Computed values

Task: estimate the PBE result for the (10-10) surface of Hf2CN (P-3m1) (11.0 Å film) (remark: doubtful: it includes the strain energy of another functional's geometry).
Answer: surface formation energy 2.49 J/m²

Task: estimate the PBE result for a (110)-oriented surface of L10 PtZn (12.2 Å film).
Answer: surface formation energy 1.51 J/m²

Task: estimate the PBE+D3(BJ) result for a (110)-oriented surface of lithium zinc phosphide (LiZnP) (F-43m, No. 216) (10.2 Å film) (remark: doubtful: it includes the strain energy of another functional's geometry).
Answer: surface formation energy 0.94 J/m²

Task: estimate the EAM (force field) result for a (100)-oriented surface of NiCu2 (Immm, No. 71) (6.2 Å film).
Answer: surface formation energy 1.82 J/m²

Q: What does PBEsol give for a (100)-oriented surface of LaIrSi3 (I4mm, No. 107) (4.3 Å film)?
A: The surface formation energy is 1.52 J/m².

Q: What does PBE give for the (100) surface of InCu3O2 (P2) (4.6 Å film)?
A: The surface formation energy is 0.38 J/m².

Task: estimate the MACE-MPA-0 (machine-learned potential) result for the (010) surface of NbW4 (Fmmm) (4.5 Å film).
Answer: surface formation energy 2.92 J/m²

Task: estimate the PBEsol+U result for the (010) surface of Li2TiO3 (Immm) (3.9 Å film) (remark: doubtful: it includes the strain energy of another functional's geometry).
Answer: surface formation energy 0.65 J/m²

Q: What does PET-OMat-S (machine-learned potential) give for a (111)-oriented surface of W3Ni (Pm-3m, No. 221) (11.2 Å film)?
A: The surface formation energy is 2.72 J/m².

Q: What does AM05 give for a (100)-oriented surface of zirconia (ZrO2) (Pca2_1, No. 29) (8.0 Å film) (remark: doubtful: it includes the strain energy of another functional's geometry)?
A: The surface formation energy is 1.34 J/m².
When ZrO2 (amorphous) is measured, the mean surface energy is 0.7 J/m² (surface enthalpy, derived from experimental data).

Task: estimate the LDA result for a (100)-oriented surface of Cu2Sb-type manganese aluminum germanide (7.7 Å film) (remark: doubtful: it includes the strain energy of another functional's geometry).
Answer: surface formation energy 1.74 J/m²

Q: What does r2SCAN+rVV10 give for a (100)-oriented surface of SnSi2CGe2 (Imm2, No. 44) (5.6 Å film) (remark: doubtful: it includes the strain energy of another functional's geometry)?
A: The surface formation energy is 1.41 J/m².

Q: What does optB86b-vdW give for a (001)-oriented surface of δ′-dititanium nitride (6.6 Å film) (remark: doubtful: it includes the strain energy of another functional's geometry)?
A: The surface formation energy is 2.18 J/m².

Task: estimate the LDA result for the (11-20) surface of delta-WN (P-6m2) (10.0 Å film) (remark: doubtful: it includes the strain energy of another functional's geometry).
Answer: surface formation energy 2.33 J/m²

Task: estimate the PBE result for a (100)-oriented surface of YNi2Si2 (I4/mmm, No. 139) (5.9 Å film) (remark: doubtful: it includes the strain energy of another functional's geometry).
Answer: surface formation energy 1.81 J/m²

Q: What does PBEsol give for a (001)-oriented surface of FeB-type titanium monosilicide (5.0 Å film)?
A: The surface formation energy is 2.63 J/m².

Q: What does PBE give for the (010) surface of PtPdSi2 (P21/m) (7.2 Å film)?
A: The surface formation energy is 1.38 J/m².

Task: estimate the MEAM (force field) result for a (10-11)-oriented surface of hcp copper (7.9 Å film).
Answer: surface formation energy 1.28 J/m²
Measurements on Cu (Fm-3m) find a mean surface energy of 1.67 J/m².

Task: estimate the PBE result for a (111)-oriented surface of body-centered cubic niobium (6.7 Å film).
Answer: surface formation energy 2.41 J/m²
In experiments on Nb (Im-3m), the mean surface energy is 2.1 J/m² (high temperature, printed temperature unit doubtful).

Q: What does PBE give for a (110)-oriented surface of NbMo (I4_1/amd, No. 141) (6.7 Å film) (remark: doubtful: it includes the strain energy of another functional's geometry)?
A: The surface formation energy is 2.67 J/m².

Task: estimate the SCAN result for a (100)-oriented surface of titanium dioxide(B) (C2/m, No. 12) (11.7 Å film) (remark: doubtful: it includes the strain energy of another functional's geometry).
Answer: surface formation energy 0.91 J/m²
Experiment gives TiO2 (rutile, P42/mnm) a mean surface energy of 2.2 J/m² (anhydrous surface).

Task: estimate the PET-OMat-S (machine-learned potential) result for the (11-20) surface of RuNiAl6 (P-6m2) (8.4 Å film).
Answer: surface formation energy 1.22 J/m²

Task: estimate the PET-MAD-S 1.6 (machine-learned potential) result for a (001)-oriented surface of Ti3CN2 (I4/mmm, No. 139) (19.1 Å film).
Answer: surface formation energy 1.33 J/m²

Q: What does PBE give for the (110) surface of thortveitite-type In2Ge2O7 (C2/m) (10.6 Å film)?
A: The surface formation energy is 0.74 J/m².